{"formula": "KNaLi2Be4Sb4", "sg": "C2/m", "xc": "GGA-PBEsol", "mean bond length at the Sb site for 3-fold coordination [Å]": 2.484}
{"formula": "Cd4Sb3AsBr4", "sg": "Cm", "xc": "rVV10", "mean bond length at the Sb site for 3-fold coordination [Å]": 2.835, "mean bond length at the As site for 3-fold coordination [Å]": 2.703}
{"formula": "Sb2AsP9", "sg": "P1", "xc": "rVV10", "mean bond length at the Sb site for 3-fold coordination [Å]": 2.631}
{"formula": "BaSrAg2SbAs", "sg": "C2/m", "xc": "HSE", "mean bond length at the Sb site for 3-fold coordination [Å]": 2.782, "mean bond length at the As site for 3-fold coordination [Å]": 2.668}